Computed values

nickel in Fm-3m, atomic oxygen adsorbed on the (111) surface, fcc-hollow O, 3-fold coordinated by terrace Ni in the middle of a terrace 12.0 Å across, non-reconstructed (557) slab with close-packed A-type edges (square microfacets), 7.3 Å of step per adsorbate
functional: RPBE on rescaled PBEsol geometries
O magnetic moment: 0.1 μB